HfZnO3 (R32) (+2.25% uniaxial strain along [0001], other dimensions held) was studied in PBEsol, where its average electron effective mass equals 0.35 m_0. InLiO6P2 (C2) was studied in LDA, where its average electron effective mass equals 0.68 m_0. CaC2-type BaO2 (ε = +2% along [100], all other strain components zero) was studied in WC, where its average electron effective mass equals 0.55 m_0. SnGeSi2O8 (C2/m) was studied in r2SCAN, where its average electron effective mass equals 0.33 m_0. Within PBE+D3(BJ), Mg2ZnO3 (P-3m1) (+3% biaxial strain in the (0001) plane) is found to have an average electron effective mass of 0.28 m_0. ordered CsPbCl0.5Br2.5 (Fmm2) (-2.4% biaxial (010) strain at constant perpendicular cell length) was studied in PBEsol, where its average electron effective mass equals 0.22 m_0. Sn5Ge3O8 (Cm) was studied in r2SCAN, where its average electron effective mass equals 0.31 m_0. Within PBEsol, ordered In0.25Al0.75Sb (Pm) (pressurized to 0.5 GPa) (remark: doubtful) is found to have an average electron effective mass of 0.16 m_0. AlIn3N6Sc2 (Amm2) was studied in revTPSS, where its average electron effective mass equals 0.17 m_0. Hf3SSe5 (R3) (-1% (0001) biaxial strain) was studied in optB88-vdW, where its average electron effective mass equals 0.46 m_0. Within LAK, Hf2O8SiZr (I-4m2) is found to have an average electron effective mass of 0.63 m_0. MgPbS2 (R3m) (pressurized to 6 GPa) was studied in PBEsol, where its average electron effective mass equals 0.49 m_0. Within BLYP, ordered BaSn0.5Ge0.5F6 (C2/m) is found to have an average electron effective mass of 0.80 m_0. Pb3S6Sn2Zn (P4mm) was studied in LDA, where its average electron effective mass equals 0.31 m_0. Within PBE, BRbSe3 (P21/c) is found to have an average electron effective mass of 0.83 m_0. CaGa4O7 (C2/c) (-1% (001) biaxial strain) was studied in PBE+D3, where its average electron effective mass equals 0.36 m_0. Within optB88-vdW, tetragonal gamma-AlLiO2 is found to have an average electron effective mass of 0.48 m_0. Within PBE, CdGeN2 (P21/c) is found to have an average electron effective mass of 0.11 m_0. Within WC, ordered YIn0.5Ga0.5O3 (P-6m2) is found to have an average electron effective mass of 0.38 m_0. Al4BInN6 (Cm) (pressurized to 3 GPa) was studied in GLLB-SC, where its average electron effective mass equals 0.35 m_0. Within PBE, an isolated sheet of BiSbSeTe2 (biaxial strain ε∥ = +2%) is found to have an average electron effective mass of 0.09 m_0. Within PBE, Cd3In2GeO8 (Cm) (-3% uniaxial strain along [100]) is found to have an average electron effective mass of 0.16 m_0. Within PBEsol, ordered Mg0.6Zn0.4O (C2/m) (ε = +3% along [001], all other strain components zero) is found to have an average electron effective mass of 0.27 m_0. Within SCAN, 4H-CGe (+1% (0001) biaxial strain) is found to have an average electron effective mass of 0.34 m_0. Within PBE, LuO3Y (P3m1) is found to have an average electron effective mass of 0.46 m_0. In2Ga3AlN6 (Cm) (-1.2% biaxial strain in the (100) plane) was studied in PBE, where its average electron effective mass equals 0.13 m_0. ordered CdScIn0.5Ga0.5O4 (C2/m) was studied in WC, where its average electron effective mass equals 0.25 m_0. Within r2SCAN, petedunnite (CaZnSi2O6) (C2/c) (+0.75% shear strain between [100] and [010]) is found to have an average electron effective mass of 0.42 m_0. ordered Sc0.2In0.4Al0.4N (R3m) was studied in PBE, where its average electron effective mass equals 0.20 m_0. Within optB88-vdW, SnGeSSe (Pmc21) (+2% biaxial strain in the (001) plane) is found to have an average electron effective mass of 0.30 m_0. ordered CdS0.25Te0.75 (Pmm2) was studied in PBEsol+D3, where its average electron effective mass equals 0.07 m_0. BaO6SbTa (F-43m) was studied in LAK, where its average electron effective mass equals 0.36 m_0.